{"compound": "TlSiTe3", "space_group": "R-3", "method": "DFT (r2SCAN)", "density ρ [g/cm³]": 6.12, "energy relative to the most stable decomposition products [meV atom⁻¹]": 95, "crystal binding energy relative to isolated atoms [eV atom⁻¹]": 2.83}
{"compound": "ZnCdSb4", "space_group": "P2_12_12_1", "method": "r2SCAN+rVV10", "density ρ [g/cm³]": 5.60, "energy relative to the most stable decomposition products [meV atom⁻¹]": 30, "crystal binding energy relative to isolated atoms [eV atom⁻¹]": 2.39}
{"compound": "CrHf2Ge2TaN8", "space_group": "P222_1", "method": "DFT (PBEsol)", "density ρ [g/cm³]": 8.95, "energy relative to the most stable decomposition products [meV atom⁻¹]": 80, "density of states at the Fermi energy [per eV per atom]": 0.12}
{"compound": "NbKN2", "space_group": "I-42d", "method": "SCAN", "density ρ [g/cm³]": 3.66}